Calculated properties

GGA-PBEsol gives Cu2HgSnSeS2Te (Cm, monoclinic) a formation energy from the elements of -0.24 eV/atom. GGA-PBEsol gives W5Cu (Cmmm, orthorhombic) a density of electronic states g(E) within roughly 0.4 eV on either side of the Fermi level of 0.865 states/eV per atom and an ω_max(Γ) of the simulation cell of 206.5 cm⁻¹. vdW-DF-C09 predicts that MoSTe (R3m, rhombohedral) has a calculated band gap Eg of 0.46 eV. GGA-PBEsol gives ZrTi2MoGe2 (P4mm, tetragonal) an electrical resistivity at 300 K of 27.1 μΩ cm. GGA-PBEsol gives Ca2LaSi6 (P6/mmm, hexagonal) a length of lattice vector a of 7.095 Å, a lattice constant c of 4.181 Å, a mass per unit volume of 3.532 g/cc and a mean nearest-neighbour distance of 2.615 Å. PET-OMAD-S (machine-learned potential) predicts that AgBiSnS4 (Imma, orthorhombic) has an incompressibility of 61 GPa. LDA predicts that Sn2GeSi2 (R-3m) has a volume of 24.9 Å^3/atom. LDA predicts that V5S4 (I4/m, tetragonal) has a density of electronic states g(E) within roughly 0.2 eV on either side of the Fermi level of 0.641 states/eV per atom.